Simulation summary

- Si, Al–Au complex (AlSi–AuSi), spin-polarized, total moment 1 μB at charge state -1 and 0 μB at charge state -2: hybrid DFT (HSE06) (remark: such values missed their lab check) relaxation energy in charge state -1, from the equilibrium geometry of charge state -2 0.14 eV, SHR in charge state -1, from the geometry of charge state -2 9.1, effective phonon energy ħΩ in charge state -1, along the -1/-2 configuration coordinate 15 meV, relaxation energy in charge state -2, from the equilibrium geometry of charge state -1 0.14 eV, SHR in charge state -2, from the geometry of charge state -1 9.1, effective phonon energy ħΩ in charge state -2, along the -1/-2 configuration coordinate 15 meV